First-principles data

According to transition-state theory on r2SCAN+rVV10, a single Co adatom on two layers of pseudomorphic Pd on Ru(0001) (remark: not checked against measurements; the added element's arrangement is assumed; only a scale, as the barrier is under 3 kT) has a single-path hopping rate in the most favourable direction at 250 °C of 1e+11 s⁻¹ and a single-path hopping rate in the most favourable direction at 400 °C of 1.9e+11 s⁻¹. At the transition-state theory on r2SCAN+rVV10 with RPBE's prefactor level, a single Ge adatom on Fe(100) (remark: this method missed its lab check on barriers) shows a single-path hopping rate in the most favourable direction at 25 °C of 1.2e-09 s⁻¹, a single-path hopping rate in the most favourable direction at 100 °C of 2.5e-05 s⁻¹, a single-path hopping rate in the most favourable direction at 250 °C of 2.0 s⁻¹ and a single-path hopping rate in the most favourable direction at 400 °C of 1100 s⁻¹. According to transition-state theory on RPBE with r2SCAN+rVV10's prefactor, one adsorbed Ti atom on a (110)-oriented W substrate compressed by 3% along both in-plane directions (remark: not checked against measurements) has a single-path hopping rate in the most favourable direction at 25 °C of 110000 s⁻¹, a single-path hopping rate in the most favourable direction at 100 °C of 3.4e+06 s⁻¹, a single-path hopping rate in the most favourable direction at 250 °C of 1.8e+08 s⁻¹ and a single-path hopping rate in the most favourable direction at 400 °C of 1.6e+09 s⁻¹. At the transition-state theory on PBEsol with r2SCAN+rVV10's prefactor level, a Mg monomer on bare AlN(10-10) (remark: the same calculation in r2SCAN+rVV10 missed its lab check on barriers; only a scale, as the barrier is under 3 kT) shows a single-path hopping rate in the most favourable direction at 250 °C of 2.5e+11 s⁻¹ and a single-path hopping rate in the most favourable direction at 400 °C of 4.6e+11 s⁻¹. According to transition-state theory on r2SCAN+rVV10, a single Sn adatom on Si(100)-(2×1), with one H on each dimer atom (remark: this method missed its lab check on barriers; the search for paths was incomplete; a lower route may have been missed; assumes that the spin changes freely along the path; the prefactor is assumed, and may be tenfold off) has a single-path hopping rate in the most favourable direction at 25 °C of 1.2e-14 s⁻¹, a single-path hopping rate in the most favourable direction at 100 °C of 3.4e-09 s⁻¹, a single-path hopping rate in the most favourable direction at 250 °C of 0.0064 s⁻¹ and a single-path hopping rate in the most favourable direction at 400 °C of 20 s⁻¹. At the transition-state theory on PBEsol with r2SCAN+rVV10's prefactor level, an individual zinc adatom on the surface of monolayer 1T-SnS2 (remark: the same calculation in r2SCAN+rVV10 missed its lab check on barriers) shows a single-path hopping rate in the most favourable direction at 25 °C of 0.018 s⁻¹, a single-path hopping rate in the most favourable direction at 100 °C of 15 s⁻¹, a single-path hopping rate in the most favourable direction at 250 °C of 32000 s⁻¹ and a single-path hopping rate in the most favourable direction at 400 °C of 2.2e+06 s⁻¹. At the transition-state theory on r2SCAN+rVV10 level, one adsorbed Ta atom on a (111)-oriented Pt substrate compressed by 1.5% along both in-plane directions (remark: not checked against measurements; the program warned about an electronic state; only a scale, as the barrier is under 3 kT) shows a single-path hopping rate in the most favourable direction at 400 °C of 2.3e+11 s⁻¹. At the transition-state theory on PBEsol level, isolated Ta_ad on Rh(111) (biaxial tension, ε = 3%) (remark: not checked against measurements) shows a single-path hopping rate in the most favourable direction at 25 °C of 280000 s⁻¹, a single-path hopping rate in the most favourable direction at 100 °C of 6.9e+06 s⁻¹, a single-path hopping rate in the most favourable direction at 250 °C of 2.6e+08 s⁻¹ and a single-path hopping rate in the most favourable direction at 400 °C of 2e+09 s⁻¹. According to transition-state theory on PBEsol, a V adatom on Pd(111) (remark: the same calculation in r2SCAN+rVV10 missed its lab check on barriers; functionals disagree on its spin) has a single-path hopping rate in the most favourable direction at 25 °C of 2e+09 s⁻¹, a single-path hopping rate in the most favourable direction at 100 °C of 9.6e+09 s⁻¹, a single-path hopping rate in the most favourable direction at 250 °C of 5.8e+10 s⁻¹ and a single-path hopping rate in the most favourable direction at 400 °C of 1.6e+11 s⁻¹. At the transition-state theory on RPBE with r2SCAN+rVV10's prefactor level, a Zn adatom on Cu(100) (remark: the same calculation in r2SCAN+rVV10 missed its lab check on barriers) shows a single-path hopping rate in the most favourable direction at 25 °C of 3.6e+08 s⁻¹, a single-path hopping rate in the most favourable direction at 100 °C of 2.3e+09 s⁻¹, a single-path hopping rate in the most favourable direction at 250 °C of 1.9e+10 s⁻¹ and a single-path hopping rate in the most favourable direction at 400 °C of 6.2e+10 s⁻¹. According to transition-state theory on PBEsol with r2SCAN+rVV10's prefactor, an Ag monomer on bare MgO(100) (remark: the same calculation in r2SCAN+rVV10 missed its lab check on barriers; only a scale, as the barrier is under 3 kT) has a single-path hopping rate in the most favourable direction at 400 °C of 4.7e+10 s⁻¹. At the transition-state theory on r2SCAN+rVV10 with RPBE's prefactor level, isolated Mn_ad on Ni(111) (biaxial tension, ε = 1.5%) (remark: not checked against measurements) shows a single-path hopping rate in the most favourable direction at 25 °C of 8.6e+10 s⁻¹. At the transition-state theory on PBEsol level, an individual rhenium adatom on the surface of monolayer 1T-HfS2 (remark: the same calculation in r2SCAN+rVV10 missed its lab check on barriers; the prefactor is assumed, and may be tenfold off) shows a single-path hopping rate in the most favourable direction at 25 °C of 0.96 s⁻¹, a single-path hopping rate in the most favourable direction at 100 °C of 450 s⁻¹, a single-path hopping rate in the most favourable direction at 250 °C of 540000 s⁻¹ and a single-path hopping rate in the most favourable direction at 400 °C of 3e+07 s⁻¹. At the transition-state theory on rev-vdW-DF2 with r2SCAN+rVV10's prefactor level, Nb/NiSi(010) (single adatom, clean surface, Pnma setting with b shortest) (remark: the same calculation in r2SCAN+rVV10 missed its lab check on barriers; the adatom is only metastable, as it can enter the surface; the thin slab distorts; the surface is metastable, as it has a lower form) shows a single-path hopping rate in the most favourable direction at 25 °C of 1.5e-21 s⁻¹, a single-path hopping rate in the most favourable direction at 100 °C of 8.5e-15 s⁻¹, a single-path hopping rate in the most favourable direction at 250 °C of 4.4e-07 s⁻¹ and a single-path hopping rate in the most favourable direction at 400 °C of 0.0083 s⁻¹. According to transition-state theory on RPBE with r2SCAN+rVV10's prefactor, a Si adatom on Zn(0001) (remark: the same calculation in r2SCAN+rVV10 missed its lab check on barriers; only a scale, as the barrier is under 3 kT) has a single-path hopping rate in the most favourable direction at 250 °C of 3.6e+11 s⁻¹ and a single-path hopping rate in the most favourable direction at 400 °C of 6.4e+11 s⁻¹. At the transition-state theory on r2SCAN+rVV10 level, a F adatom on Ag(100) (remark: this method missed its lab check on barriers) shows a single-path hopping rate in the most favourable direction at 25 °C of 8.1e+08 s⁻¹, a single-path hopping rate in the most favourable direction at 100 °C of 3.8e+09 s⁻¹, a single-path hopping rate in the most favourable direction at 250 °C of 2.2e+10 s⁻¹ and a single-path hopping rate in the most favourable direction at 400 °C of 5.9e+10 s⁻¹. According to transition-state theory on r2SCAN+rVV10 with PBEsol's prefactor, a H adatom on V(110) (remark: this method missed its lab check on barriers; the slab's magnetism may be an artefact) has a single-path hopping rate in the most favourable direction at 25 °C of 1.3e+09 s⁻¹, a single-path hopping rate in the most favourable direction at 100 °C of 8.5e+09 s⁻¹, a single-path hopping rate in the most favourable direction at 250 °C of 7.6e+10 s⁻¹ and a single-path hopping rate in the most favourable direction at 400 °C of 2.6e+11 s⁻¹. According to transition-state theory on HSE06//r2SCAN+rVV10 with r2SCAN+rVV10's prefactor, a single Zr adatom on one-layer MoSe2 (remark: the same calculation in r2SCAN+rVV10 missed its lab check on barriers; the adatom is metastable, as it's lower once it enters or rearranges the surface) has a single-path hopping rate in the most favourable direction at 25 °C of 1600 s⁻¹, a single-path hopping rate in the most favourable direction at 100 °C of 150000 s⁻¹, a single-path hopping rate in the most favourable direction at 250 °C of 2.6e+07 s⁻¹ and a single-path hopping rate in the most favourable direction at 400 °C of 4.4e+08 s⁻¹. According to transition-state theory on PBEsol with r2SCAN+rVV10's prefactor, a Co adatom on Re(0001) (remark: the same calculation in r2SCAN+rVV10 missed its lab check on barriers) has a single-path hopping rate in the most favourable direction at 25 °C of 4.3e+06 s⁻¹, a single-path hopping rate in the most favourable direction at 100 °C of 6.4e+07 s⁻¹, a single-path hopping rate in the most favourable direction at 250 °C of 1.4e+09 s⁻¹ and a single-path hopping rate in the most favourable direction at 400 °C of 7.7e+09 s⁻¹. At the transition-state theory on r2SCAN+rVV10 level, a Ni adatom on Au(111) (remark: this method missed its lab check on barriers) shows a single-path hopping rate in the most favourable direction at 25 °C of 4.8e+10 s⁻¹ and a single-path hopping rate in the most favourable direction at 100 °C of 1.1e+11 s⁻¹. At the transition-state theory on r2SCAN+rVV10 with rev-vdW-DF2's prefactor level, a single Pb adatom on clean tetragonal W2N(001) (β-Mo2N structure) (remark: this method missed its lab check on barriers; the slab's magnetism may be an artefact; the surface is metastable, as it has a lower form) shows a single-path hopping rate in the most favourable direction at 25 °C of 3.1e-06 s⁻¹, a single-path hopping rate in the most favourable direction at 100 °C of 0.012 s⁻¹, a single-path hopping rate in the most favourable direction at 250 °C of 150 s⁻¹ and a single-path hopping rate in the most favourable direction at 400 °C of 29000 s⁻¹. At the transition-state theory on PBEsol level, a Ta adatom on Hf(0001) (remark: the same calculation in r2SCAN+rVV10 missed its lab check on barriers; only a scale, as the barrier is under 3 kT) shows a single-path hopping rate in the most favourable direction at 100 °C of 7e+10 s⁻¹, a single-path hopping rate in the most favourable direction at 250 °C of 1.6e+11 s⁻¹ and a single-path hopping rate in the most favourable direction at 400 °C of 2.6e+11 s⁻¹. According to transition-state theory on PBEsol with r2SCAN+rVV10's prefactor, an isolated Al adatom on Al(111) with 0.25 ML of Ti substituted into the surface layer (remark: not checked against measurements; the added element's arrangement is assumed; only a scale, as the barrier is under 3 kT) has a single-path hopping rate in the most favourable direction at 25 °C of 6.2e+11 s⁻¹, a single-path hopping rate in the most favourable direction at 100 °C of 8.5e+11 s⁻¹, a single-path hopping rate in the most favourable direction at 250 °C of 1.2e+12 s⁻¹ and a single-path hopping rate in the most favourable direction at 400 °C of 1.5e+12 s⁻¹. At the transition-state theory on RPBE with r2SCAN+rVV10's prefactor level, a single Bi adatom on bare TiC(100) (remark: the same calculation in r2SCAN+rVV10 missed its lab check on barriers) shows a single-path hopping rate in the most favourable direction at 25 °C of 8.3e+08 s⁻¹, a single-path hopping rate in the most favourable direction at 100 °C of 4e+09 s⁻¹, a single-path hopping rate in the most favourable direction at 250 °C of 2.4e+10 s⁻¹ and a single-path hopping rate in the most favourable direction at 400 °C of 6.6e+10 s⁻¹. According to transition-state theory on HSE06//r2SCAN+rVV10 with r2SCAN+rVV10's prefactor, a single Cu adatom on monolayer WSe2 under 1.5% of biaxial tension (remark: the same calculation in r2SCAN+rVV10 missed its lab check on barriers) has a single-path hopping rate in the most favourable direction at 25 °C of 5.3e+10 s⁻¹ and a single-path hopping rate in the most favourable direction at 100 °C of 1.3e+11 s⁻¹. According to transition-state theory on RPBE with rev-vdW-DF2's prefactor, a B monomer on bare RuAl(110) (remark: the same calculation in r2SCAN+rVV10 missed its lab check on barriers) has a single-path hopping rate in the most favourable direction at 25 °C of 1.5e-15 s⁻¹, a single-path hopping rate in the most favourable direction at 100 °C of 5.9e-10 s⁻¹, a single-path hopping rate in the most favourable direction at 250 °C of 0.0015 s⁻¹ and a single-path hopping rate in the most favourable direction at 400 °C of 5.2 s⁻¹. At the transition-state theory on r2SCAN+rVV10 level, a Zn monomer on bare GaAs(110) (remark: this method missed its lab check on barriers; a lower route may have been missed) shows a single-path hopping rate in the most favourable direction at 25 °C of 98 s⁻¹, a single-path hopping rate in the most favourable direction at 100 °C of 13000 s⁻¹, a single-path hopping rate in the most favourable direction at 250 °C of 3.4e+06 s⁻¹ and a single-path hopping rate in the most favourable direction at 400 °C of 7.5e+07 s⁻¹. According to transition-state theory on PBEsol with r2SCAN+rVV10's prefactor, Co single adatom on one-layer WS2, 3% biaxial stretch (remark: the same calculation in r2SCAN+rVV10 missed its lab check on barriers) has a single-path hopping rate in the most favourable direction at 25 °C of 0.0072 s⁻¹, a single-path hopping rate in the most favourable direction at 100 °C of 6.8 s⁻¹, a single-path hopping rate in the most favourable direction at 250 °C of 17000 s⁻¹ and a single-path hopping rate in the most favourable direction at 400 °C of 1.2e+06 s⁻¹. At the transition-state theory on rev-vdW-DF2 level, Sb on graphene (one adsorbed atom) (remark: the same calculation in r2SCAN+rVV10 missed its lab check on barriers; a barrier under about 0.01 eV isn't resolved; the search for paths was incomplete; the prefactor is assumed, and may be tenfold off; only a scale, as the barrier is under 3 kT) shows a single-path hopping rate in the most favourable direction at 25 °C of 6e+12 s⁻¹, a single-path hopping rate in the most favourable direction at 100 °C of 7.5e+12 s⁻¹, a single-path hopping rate in the most favourable direction at 250 °C of 1.1e+13 s⁻¹ and a single-path hopping rate in the most favourable direction at 400 °C of 1.4e+13 s⁻¹. At the transition-state theory on HSE06//r2SCAN+rVV10 with r2SCAN+rVV10's prefactor level, an isolated Ta adatom on clean β-Si3N4(0001) (remark: the same calculation in r2SCAN+rVV10 missed its lab check on barriers; the surface is metastable, as it has a lower form) shows a single-path hopping rate in the most favourable direction at 25 °C of 5.9e-44 s⁻¹, a single-path hopping rate in the most favourable direction at 100 °C of 9.9e-33 s⁻¹, a single-path hopping rate in the most favourable direction at 250 °C of 6.2e-20 s⁻¹ and a single-path hopping rate in the most favourable direction at 400 °C of 7.7e-13 s⁻¹. At the transition-state theory on rev-vdW-DF2 level, a single Ga adatom on TiN(111), with a full layer of NH in the places of the next N (remark: the same calculation in r2SCAN+rVV10 missed its lab check on barriers; an idealized termination; the prefactor is assumed, and may be tenfold off) shows a single-path hopping rate in the most favourable direction at 25 °C of 1.4e+07 s⁻¹, a single-path hopping rate in the most favourable direction at 100 °C of 2.3e+08 s⁻¹, a single-path hopping rate in the most favourable direction at 250 °C of 6.5e+09 s⁻¹ and a single-path hopping rate in the most favourable direction at 400 °C of 4.4e+10 s⁻¹. According to transition-state theory on RPBE with r2SCAN+rVV10's prefactor, a Sb monomer on the bare WC(0001) surface with W termination (remark: the same calculation in r2SCAN+rVV10 missed its lab check on barriers) has a single-path hopping rate in the most favourable direction at 25 °C of 75000 s⁻¹, a single-path hopping rate in the most favourable direction at 100 °C of 2.2e+06 s⁻¹, a single-path hopping rate in the most favourable direction at 250 °C of 1.1e+08 s⁻¹ and a single-path hopping rate in the most favourable direction at 400 °C of 9e+08 s⁻¹.